Simulation summary

PBEsol predicts that CaO₈Sn₃Sr (space group Cm) has a min. optical phonon freq. at Γ (imag. as negative) of 111.3 cm^-1, a one-third of the trace of the high-frequency dielectric tensor of 3.749 and a directionally averaged long-wavelength refractive index of 1.936. r2SCAN predicts that BeCdHgS₃ (space group Cm) has a min. optical phonon freq. at Γ (imag. as negative) of 34.99 cm^-1, an average κ_L at 300 K of 2.385 W/m·K and an isotropic average of the lattice thermal conductivity tensor at 300 K in the absence of isotopic disorder of 2.401 W/m·K. HSE06 predicts that barium metavanadate (space group C2/m) has a min. optical phonon freq. at Γ (imag. as negative) of 76.82 cm^-1. PBEsol gives ordered Mg₀.₂₅Hg₀.₇₅Se₀.₂₅Te₀.₇₅ (space group R3m) (+1.6% biaxial strain in the (0001) plane) a min. optical phonon freq. at Γ (imag. as negative) of 16.63 cm^-1. PET-OMat-S (machine-learned potential) gives AgSbSe (space group Pmn21) a min. optical phonon freq. at Γ (imag. as negative) of 36.31 cm^-1. MACE-MPA-0 (machine-learned potential) predicts that BaSrAsI (space group R3m) (-1.6% biaxial strain in the (11-20) plane) has a min. optical phonon freq. at Γ (imag. as negative) of 54.98 cm^-1. PBEsol gives AgTiZr (space group I4mm) (-2% uniaxial strain along [100]) a min. optical phonon freq. at Γ (imag. as negative) of 123.5 cm^-1. HSE06 gives RbNa2H3 (space group Immm) (-0.75% uniaxial strain along [001]) a min. optical phonon freq. at Γ (imag. as negative) of 74.35 cm^-1. PBEsol predicts that MgZnHg4Se4Te2 (space group Cm) (at 4 GPa) has a min. optical phonon freq. at Γ (imag. as negative) of 12.44 cm^-1. PET-OMat-S (machine-learned potential) gives BiLiRb₂ (space group Cmcm) (+2% biaxial strain in the (001) plane, other dimensions held) a min. optical phonon freq. at Γ (imag. as negative) of 33.52 cm^-1. PET-OMat-S (machine-learned potential) gives CdWN2 (space group P63mc) a min. optical phonon freq. at Γ (imag. as negative) of 24.10 cm^-1. PET-OMat-S (machine-learned potential) predicts that IrMgZn (space group Imma) has a min. optical phonon freq. at Γ (imag. as negative) of 47.77 cm^-1. PET-MAD-S 1.6 (machine-learned potential) predicts that cesium hexafluoroaurate(V) (space group R-3m) (+1% biaxial strain in the (0001) plane, other dimensions held) has a min. optical phonon freq. at Γ (imag. as negative) of -50.28 cm^-1. HISS gives HfAg5 (space group P4/mmm) a min. optical phonon freq. at Γ (imag. as negative) of 50.89 cm^-1. PET-MAD-S 1.6 (machine-learned potential) predicts that Ag₃In₂La (space group Cmmm) has a min. optical phonon freq. at Γ (imag. as negative) of 32.16 cm^-1. LDA gives AgGeInSe₄ (space group I-4) (+1.5% uniaxial strain along [001]) a min. optical phonon freq. at Γ (imag. as negative) of 52.43 cm^-1.